First-principles data

| Formula | Symmetry | Functional | Result |
|---|---|---|---|
| Y2AgAl | Pmma | DFT-r2SCAN | unscreened intraband plasma energy 3.18 eV; minimum Drude plasma frequency over polarization directions 2.95 eV; ħω of the lowest plasmon 12.32 eV; plasmonic quality factor −ε1/ε2 at 633 nm 0.01; αs (opaque sample) 45 %; daylight transmission at 10 nm thickness 25 % |
| Ba2Ga5Ge | Cmcm | DFT-r2SCAN | unscreened intraband plasma energy 2.50 eV; minimum Drude plasma frequency over polarization directions 2.15 eV; ħω of the lowest plasmon 11.72 eV; αs (opaque sample) 45 %; daylight transmission at 10 nm thickness 21 %; width of the energy range where the principal components of Re ε differ in sign 0.00 eV |
| PtZnGe | #129 | DFT-r2SCAN | unscreened intraband plasma energy 6.05 eV; minimum Drude plasma frequency over polarization directions 4.54 eV; ħω of the lowest plasmon 17.36 eV; plasmonic quality factor −ε1/ε2 at 633 nm 0.43; αs (opaque sample) 33 %; daylight transmission at 10 nm thickness 27 % |
| ScMg₅Pd₂ | #71 | DFT-r2SCAN | unscreened intraband plasma energy 5.18 eV; minimum Drude plasma frequency over polarization directions 5.13 eV; ħω of the lowest plasmon 11.10 eV; plasmonic quality factor −ε1/ε2 at 633 nm 1.0; αs (opaque sample) 26 %; daylight transmission at 10 nm thickness 32 % |
| Y₂MgS₃ | #139 | DFT-r2SCAN | unscreened intraband plasma energy 4.01 eV; minimum Drude plasma frequency over polarization directions 0.84 eV; ħω of the lowest plasmon 2.78 eV; photon-energy span of the clear window above the plasmon 1.12 eV; αs (opaque sample) 49 %; daylight transmission at 10 nm thickness 58 % |
| Mg₂Pd₈As | #71 | DFT-r2SCAN | unscreened intraband plasma energy 4.26 eV; minimum Drude plasma frequency over polarization directions 3.97 eV; plasmonic quality factor −ε1/ε2 at 633 nm 0.37; αs (opaque sample) 37 %; daylight transmission at 10 nm thickness 27 %; width of the energy range where the principal components of Re ε differ in sign 0.00 eV |
| LaZr2Cu | P4mm | DFT-r2SCAN | unscreened intraband plasma energy 3.71 eV; minimum Drude plasma frequency over polarization directions 2.60 eV; ħω of the lowest plasmon 12.72 eV; plasmonic quality factor −ε1/ε2 at 633 nm 0.36; αs (opaque sample) 35 %; daylight transmission at 10 nm thickness 23 % |
| SrMg₆Sn₆ | #71 | DFT-r2SCAN | unscreened intraband plasma energy 3.94 eV; minimum Drude plasma frequency over polarization directions 3.13 eV; ħω of the lowest plasmon 12.68 eV; plasmonic quality factor −ε1/ε2 at 633 nm 0.05; αs (opaque sample) 34 %; daylight transmission at 10 nm thickness 13 % |
| BaScGe | P4/nmm | DFT-r2SCAN | unscreened intraband plasma energy 1.91 eV; minimum Drude plasma frequency over polarization directions 1.81 eV; ħω of the lowest plasmon 10.56 eV; αs (opaque sample) 60 %; daylight transmission at 10 nm thickness 30 %; width of the energy range where the principal components of Re ε differ in sign 0.00 eV |
| Hf₂ZrPt₂ | #127 | DFT-r2SCAN | unscreened intraband plasma energy 2.72 eV; minimum Drude plasma frequency over polarization directions 2.33 eV; ħω of the lowest plasmon 11.61 eV; plasmonic quality factor −ε1/ε2 at 633 nm 0.24; αs (opaque sample) 40 %; daylight transmission at 10 nm thickness 23 % |
| Rh₃ZnC | #221 | DFT-r2SCAN | unscreened intraband plasma energy 4.15 eV; ħω of the lowest plasmon 14.40 eV; plasmonic quality factor −ε1/ε2 at 633 nm 0.11; αs (opaque sample) 43 %; daylight transmission at 10 nm thickness 20 %; mean imaginary dielectric constant ε₂ due to interband transitions at wavelengths of 800 to 2500 nm 24 |
| Ti4AsPN2 | P-6m2 | DFT-r2SCAN | unscreened intraband plasma energy 2.84 eV; ħω of the lowest plasmon 17.29 eV; αs (opaque sample) 42 %; daylight transmission at 10 nm thickness 20 %; width of the energy range where the principal components of Re ε differ in sign 0.00 eV; mean imaginary dielectric constant ε₂ due to interband transitions at wavelengths of 800 to 2500 nm 41 |